Simulation summary

At the DFT (PBEsol) level, Zn3PrBi2 [P-3m1] (on the lattice of Li3PrBi2) shows a density of states within about 0.2 eV of the Fermi level of 1.524 states/eV per atom, a spin polarisation near the Fermi level of 70.07 % and a largest spin moment on one atom of 2.031 μB.
At the DFT (PBEsol) level, trigonal Hg2PbS3 [P-3m1, #164] shows a density of states within about 0.2 eV of the Fermi level of 0.135 states/eV per atom.
At the DFT-LDA level, tetragonal In3PAs2 [P4/mmm, #123] (using the In3PSb2 cell parameters) shows a density of states within about 0.2 eV of the Fermi level of 0.683 states/eV per atom.
According to DFT (PBEsol), tetragonal Pt3Ge [I4/mcm, #140] (under 9 GPa) (remark: doubtful: the average over energy may be far from the value at the Fermi level itself, and can even change the other way) has a density of states within about 0.2 eV of the Fermi level of 0.237 states/eV per atom.
According to optB88-vdW, monoclinic Co2Ni2AgAl5 [P2/m, #10] (under 2 GPa) has a density of states within about 0.2 eV of the Fermi level of 0.490 states/eV per atom.
At the DFT (PBEsol) level, alpha-Ta2C [P-3m1] shows a density of states within about 0.2 eV of the Fermi level of 0.242 states/eV per atom.
According to PBEsol+SOC, PuRu [Pm-3m] (+1.6% uniaxial strain along [110]) (remark: doubtful) has a density of states within about 0.2 eV of the Fermi level of 2.416 states/eV per atom, a largest spin moment on one atom of 4.221 μB and a largest orbital moment on one atom, in size of 1.872 μB.
At the HSE06 hybrid DFT level, monoclinic La2Ni4Sb2CN [C2/m, #12] shows a density of states within about 0.2 eV of the Fermi level of 0.392 states/eV per atom.
At the r2SCAN meta-GGA level, RuCoSi [P4/nmm] (-3% biaxial strain in the (001) plane) shows a density of states within about 0.2 eV of the Fermi level of 0.762 states/eV per atom, a spin polarisation near the Fermi level of -16.57 % and a largest spin moment on one atom of 1.134 μB.
According to HSE06 hybrid DFT, orthorhombic ordered Ba0.5Sr0.5PtSn3 [Amm2, #38] (remark: doubtful) has a density of states within about 0.2 eV of the Fermi level of 0.361 states/eV per atom.
According to DFT (PBEsol), MoCo4Pt [F-43m] (+3% biaxial strain in the (001) plane, other dimensions held) (remark: doubtful) has a density of states within about 0.2 eV of the Fermi level of 1.732 states/eV per atom, a spin polarisation near the Fermi level of -54.87 %, a largest spin moment on one atom of 1.198 μB, a magnetocrystalline anisotropy (positive for an easy axis) of -0.047 meV/atom, a magnetocrystalline anisotropy per volume (positive for an easy axis) of -0.615 MJ/m³ and an orbital moment of the most magnetic element of 0.056 μB.
According to revTPSS, cubic NiO [Fm-3m, #225] (+1.6% biaxial strain parallel to (001), zero out-of-plane strain) (remark: not the ground state) has a density of states within about 0.2 eV of the Fermi level of 0.166 states/eV per atom, a mean Fermi velocity of 2.145 10⁵ m/s, a spin polarisation near the Fermi level of 37.39 %, a largest spin moment on one atom of 1.641 μB, an energy relative to the unstrained cell of 6.211 meV/atom and a mean in-plane stress, positive in tension of 7.140 GPa. When unstrained NiO (Fm-3m) is measured, the ordered moment is 1.81 μB (for Ni, neutron diffraction).
According to revTPSS, tetragonal Pb4HgS3Se2 [I4mm, #107] has a density of states within about 0.2 eV of the Fermi level of 0.058 states/eV per atom.
According to DFT-LDA, hexagonal ReTe2 [P-6m2, #187] has a density of states within about 0.2 eV of the Fermi level of 0.738 states/eV per atom.
At the HSE06 hybrid DFT level, hcp Co [P63/mmc] shows a density of states within about 0.2 eV of the Fermi level of 0.495 states/eV per atom, a spin polarisation near the Fermi level of -62.05 % and a largest spin moment on one atom of 2.044 μB. In the lab, it shows an ordered moment of 1.72 μB (for Co, 0 K, neutron diffraction).
According to rev-vdW-DF2, monoclinic Ti2VS3Se3 [Cm, #8] (using the Mo2VS3Se3 cell parameters) has a density of states within about 0.2 eV of the Fermi level of 0.542 states/eV per atom, a spin polarisation near the Fermi level of 36.59 % and a largest spin moment on one atom of 0.688 μB.
According to DFT-LDA, Heusler FeCo2Ge [Fm-3m, #225] ((110)-plane biaxial strain: -3%) (remark: doubtful: the average over energy may be far from the value at the Fermi level itself, and can even change the other way) has a density of states within about 0.2 eV of the Fermi level of 1.328 states/eV per atom.
According to DFT (PBEsol), tetragonal VNb5Sn2 [P-4m2, #115] ((100)-plane biaxial strain: +1.6%) (remark: doubtful: the cells may differ in a second way, such as a distortion that only some of them made, so their differences needn't come from the stated change) has a density of states within about 0.2 eV of the Fermi level of 1.295 states/eV per atom, an energy relative to the unstrained cell of 4.728 meV/atom and a mean in-plane stress, positive in tension of 4.073 GPa.
According to HISS, rhombohedral Y4PdAu2Zn [R-3m, #166] (+2% [11-20] uniaxial strain, lateral dimensions fixed) has a density of states within about 0.2 eV of the Fermi level of 0.426 states/eV per atom.
According to DFT-LDA, monoclinic NiNb2Se6 [C2/m, #12] has a density of states within about 0.2 eV of the Fermi level of 0.260 states/eV per atom.
At the N12 level, cubic NbNi2Sn [Fm-3m, #225] shows a density of states within about 0.2 eV of the Fermi level of 0.577 states/eV per atom, a mean Fermi velocity of 3.948 10⁵ m/s, a shear modulus (Hill average) of 47.78 GPa, a Young's modulus (Hill average) of 131.9 GPa, an elastic constant C11 of 214.2 GPa and an elastic constant C12 of 169.4 GPa.
At the HSE06 hybrid DFT level, tetragonal Y2RuZnC [P4/mmm, #123] ((100)-plane biaxial strain: +2%) shows a density of states within about 0.2 eV of the Fermi level of 0.223 states/eV per atom, an energy relative to the unstrained cell of 15.81 meV/atom and a mean in-plane stress, positive in tension of 6.401 GPa.
According to HSE06 hybrid DFT, trigonal Nb3Al2Mo4 [P-3m1, #164] has a density of states within about 0.2 eV of the Fermi level of 0.438 states/eV per atom.
According to PBEsol+D3(BJ)-ATM, monoclinic MgSnSSe [P2/m, #10] (under 9 GPa) has a density of states within about 0.2 eV of the Fermi level of 0.078 states/eV per atom.
At the r2SCAN meta-GGA level, rhombohedral Fe5CoNi [R3m, #160] ((10-10)-plane biaxial strain: +4.5%) shows a density of states within about 0.2 eV of the Fermi level of 0.666 states/eV per atom, a spin polarisation near the Fermi level of -61.54 % and a largest spin moment on one atom of 2.780 μB.
According to r2SCAN meta-GGA, AuCuIn2Bi4 [P3m1] (+1% biaxial strain in the (0001) plane) has a density of states within about 0.2 eV of the Fermi level of 0.484 states/eV per atom, an energy relative to the unstrained cell of 1.034 meV/atom and a mean in-plane stress, positive in tension of 0.625 GPa.
At the optB88-vdW level, Ni3S [C2/m] (at 5 GPa) shows a density of states within about 0.2 eV of the Fermi level of 0.924 states/eV per atom.
According to WC, tetragonal Rb2VBr5 [I4mm, #107] (-2.4% [001] uniaxial strain, lateral dimensions fixed) (remark: doubtful: the average over energy may be far from the value at the Fermi level itself, and can even change the other way) has a density of states within about 0.2 eV of the Fermi level of 0.807 states/eV per atom.
At the r²SCAN+SOC level, trigonal Zr6Ge2N [P-31m, #162] (+2% biaxial strain parallel to (11-20), zero out-of-plane strain) shows a density of states within about 0.2 eV of the Fermi level of 0.819 states/eV per atom.
At the MS2 level, rhombohedral SrZrSb2 [R-3m, #166] (using the SrTiSb2 cell parameters) shows a density of states within about 0.2 eV of the Fermi level of 0.227 states/eV per atom and a mean Fermi velocity of 6.396 10⁵ m/s.
At the rev-vdW-DF2 level, SnS [Imm2] shows a density of states within about 0.2 eV of the Fermi level of 0.040 states/eV per atom.
According to rev-vdW-DF2, hexagonal MoReTe4 [P-6m2, #187] (under 6 GPa) has a density of states within about 0.2 eV of the Fermi level of 0.608 states/eV per atom.